DFT results

With r²SCAN+rVV10, we obtain for the etch step (*Si)Si(OH)3 + H(g) → *Si• + SiH(OH)3(g) (H• breaking the last Si-Si back bond) on H-terminated Si(111) (one H per surface Si atom) (1.15 nm² surface cell) an outward surface dipole change per cell from before to after the step, with any gas-phase product removed of -0.03 e Å.
Calculations on the reaction O-SiMe2(NMe2)* + O → O-SiOMe(NMe2)* + Me (ligand's substitution by a radical; following O-H* + SiMe2(NMe2)2 → O-SiMe2(NMe2)* + HNMe2; the grafted Si is bonded to one O of the surface) on (101) surface of α-cristobalite SiO2 with 4.9 Q³ silanols per nm² (1.63 nm² supercell) with r²SCAN+rVV10 yield an outward dipole moment change Δμ per cell after the reaction step, relative to the surface before it, excluding any gas-phase product of 0.05 e Å.